First-principles data

Crystal & System & Theory & Remark & Result \\
\hline
baddeleyite-type HfO$_2$ & complex formed by substitutional Al on the Hf site and substitutional Si on the Hf site, charge 0, spin 1/2, about C1 symmetry, nucleus: Al with 6 O at 1.86 to 2.01 Å, part of the defect, 4.95 Å from the atom with the most spin & HSE06 & a lower, rearranged state exists; the isotropic part lacks core polarization & smallest-magnitude principal value of the ²⁷Al hyperfine tensor -0.20 MHz; intermediate-magnitude principal value of the ²⁷Al hyperfine tensor -0.22 MHz; largest-magnitude principal value of the ²⁷Al hyperfine tensor 0.72 MHz \\
clean Mo(110) & surface Mo atom (bonded to 10 Mo, and to N of the adsorbate; 0.2 Å above the adsorbate-free surface's top heavy atom) beside intact adsorbed Mo(NMe2)4, coverage 0.89 per nm² & PBEsol ΔSCF on r²SCAN+rVV10 geometries & its lab check passed, but had no case like this; partly dissociated, with a bond stretched by over 18% & E$_B$(Mo 3d5/2) (E$_F$ = 0, calibrated to one experimental line) 227.92 eV; binding energy offset of the molybdenum 3d5/2 photoemission peak from the substrate's own peak 0.02 eV \\
clean Ru(0001) & surface Ru atom (bonded to H and 9 Ru; level with the adsorbate-free surface's top heavy atom) beside intact adsorbed Zr(NEtMe)4, coverage 0.63 per nm² & r²SCAN+rVV10 & - & bonded Ru–H distance 2.07 Å; d$_{min}$(Ru–Ru) 2.55 Å; largest bond length d(Ru–Ru) 2.75 Å \\
combined attack of H$_3$PO$_4$(aq) and H$_3$O⁺(aq) that cleaves the Si–N bond in silicon nitride modeled as the cluster Si(NHSiH$_3$)$_2$(OH)-NHSiH$_3$ & 3 further explicit waters, etchant at 1 mol/L, its parts already together, an alternative to the lowest path found, associative path & PBE0-D3(BJ)/SMD//B3LYP-D4 & this method missed its lab check; ωB97M-V's Si-N barriers are far below those from measured etch rates & effective activation Gibbs energy at 25 °C (maximum rise above the lowest preceding minimum, reactants included) 49.1 kJ/mol \\
(0001)-oriented α-Al$_2$O$_3$ with a hydroxylated surface (15.3 bridging OH sites/nm²) & band of the Si-O stretch of O bonded to two Al and Si (mixed with the bend of OH bonded to two Al; skeletal bend at Si bonded to three C and O; one mode per cell) at the reacting site before the step O-SiMe3* + TiCl4 → O-TiCl3* + SiMe3Cl (earlier: SiMe3(NMe2) binds at O-H and loses NMe2 as HNMe2), 1.4 nm² cell & PBEsol & - & average length of the bonds undergoing the stretching vibration 1.662 Å \\
Si0.5Ge0.5(100), with OH on each dimer's Si and H on its Ge, on alternate sides of the row & reaction O-H* + TiCl4 → O-TiCl3* + HCl (first ligand exchange), 1.22 nm² cell & transition-state theory on RPBE//r²SCAN+rVV10 & r2SCAN+rVV10 missed its lab check on barriers; one random arrangement of the alloy & log₁₀ of the rate of crossing the barrier from the gas, per free site, in s⁻¹, at p = 1 Torr and T = 200 °C -6.6; log₁₀ of the rate of crossing the barrier from the gas, per free site, in s⁻¹, at p = 1 Torr and T = 300 °C -5.3; log₁₀ of the rate of crossing the barrier from the gas, per free site, in s⁻¹, at p = 1 Torr and T = 400 °C -4.3 \\
indium gallium oxide (amorphous, 1 In per 2 Ga) & Ga atom (bonded to 5 O; 3.29 Å from the defect) at interstitial H (charge -1; as H on metal; nearest metals Ga at 1.7 Å, In at 1.9 Å, Ga at 3.0 Å, Ga at 3.3 Å and In at 3.3 Å) & LAK on r²SCAN geometries & such values missed their lab check; a learned potential made the glass; usually not the lowest form at this charge & NQCC C_Q for Ga-71 19.3 MHz \\
amorphous multicomponent oxide with In, Ga and Zn cations in a mole ratio of 2:3:1 & O atom (bonded to 2 In, 1 Ga and 1 Zn; 3.08 Å from the defect) at an O vacancy (charge 0; the missing O was bonded to 1 In and 2 Ga; nearest metals In at 1.6 Å, Ga at 1.8 Å, Ga at 2.1 Å, In at 2.9 Å and In at 3.6 Å) & LAK on r²SCAN geometries & such values missed their lab check; a learned potential made the glass; the sign means little, as η is near 1 & NQCC C_Q for ¹⁷O 2.09 MHz \\
clean Co(0001) & Hf atom (bonded to 4 Br, and to 3 Co of the surface) of intact adsorbed HfBr4, coverage 1.19 per nm² & PBEsol ΔSCF on r²SCAN+rVV10 geometries & not checked against measurements; about the mean of a spin-split line; less sure for a transition metal in a compound & shift in Hf 4f7/2 core ionisation energy (binding energy plus adsorbate-free surface work function) relative to hafnium attached to 4 Br in HfBr$_4$ gas -2.97 eV \\
Ga replacing Si near the amorphous SiO$_2$/amorphous InGaZnO$_4$ interface (structural model 2) & 2.8 Å into the amorphous SiO2 from interface 1, at a site bonded to 4 O & HSE06 & one site in one model; a metastable level; involves a charge at which the stack's own anions bond to each other; this method missed its lab check; includes rebonding & ΔQ between the relaxed geometries of charge states +1 and 0 7.5 amu^½ Å \\
2-atom Mg cluster on clean Si(100), p(2×2) asymmetric-dimer reconstruction & unreacted with the surface & HSE06+D3(BJ)//r²SCAN+rVV10 & the same calculation in r2SCAN+rVV10 missed its lab check & E(heaped or upright) − E(flat-lying) 1.50 eV \\
amorphous multicomponent oxide with In, Ga and Zn cations in a mole ratio of 2:1:1 & O atom (bonded to 1 Ga and 3 Zn; 2.90 Å from the defect) at an O vacancy holding one H (charge -1; as H on metal; the missing O was bonded to 1 In, 1 Ga and 1 Zn; nearest metals Zn at 1.5 Å, Ga at 1.8 Å, In at 2.0 Å, Ga at 2.7 Å and Zn at 3.5 Å) & r²SCAN & such values missed their lab check; a learned potential made the glass; the structure isn't a minimum in HSE06; it may ionize in a larger cell; metals trap two of the electrons, and in HSE06 such forms are almost never as stable as charge +1 & NQCC C_Q for ¹⁷O 3.02 MHz; EFG tensor asymmetry 0.12 \\
indium gallium oxide (amorphous, 3 In per 1 Ga) & O atom (bonded to 4 In; 3.65 Å from the defect) at interstitial H (charge +1; as a hydroxyl; nearest metals In at 2.4 Å, In at 2.6 Å, Ga at 2.8 Å, In at 2.8 Å and In at 3.0 Å) & r²SCAN & not checked against measurements; a learned potential made the glass; includes a lasting rearrangement of the glass; without the cell's charged background, about 0.2 eV higher per unit of positive charge; with the core hole its sign may differ & initial-state O 1s binding energy relative to the average for oxygen in the defect-free film 0.19 eV; initial-state chemical shift of the O 1s XPS binding energy from the same atom's defect-free value 0.06 eV \\
reaction of OH⁻ with SiF$_3$-CH$_2$F in water that breaks the Si-C bond (cluster model of an as-made or post-plasma low-k film) & 3 further explicit waters, etchant at 1 mol/L, associative path & ωB97M-V/C-PCM//B3LYP-D4 & this method missed its lab check & ΔG of the reactant complex vs. separated reactants (25 °C) 34.4 kJ/mol; ΔG of the adduct intermediate with respect to the separate reactants at 25 °C -83.9 kJ/mol; free-energy barrier height of TS2 vs. free reactants (Si–O made, Si–C broken, H transferred), 25 °C 44.6 kJ/mol; free energy of the product complex with respect to the isolated reactants at 25 °C -192.2 kJ/mol \\
amorphous SiO2 with 4.1 OH per nm² & band of the O-H stretch of OH bonded to Hf (one mode per cell) at the reacting site after the step (O)2HfCl2* + H2O → (O)2HfCl(OH)* + HCl (earlier: HfCl4 binds at O-H and loses Cl as HCl, then the grafted group loses Cl as HCl to another O-H), 1.5 nm² cell & rev-vdW-DF2 & not checked against measurements; one small patch, and a learned potential made the glass; the product may have lower forms & out-of-plane IR intensity per cell 74 km/mol \\
Si on Ge's site in free-standing monolayer GeS (puckered) & - & HSE06 & such sites, shapes and spins missed their lab check & net spin magnetic moment (q = +2) 0.0 Bohr magnetons; Si–S bond length to the nearest neighbor (q = +2) 2.05 Å; Bader charge of Si for the defect in charge state +2 2.39 e; net spin magnetic moment (q = +1) 1 Bohr magnetons; Si–S bond length to the nearest neighbor (q = +1) 2.15 Å; Bader charge of Si for the defect in charge state +1 1.96 e \\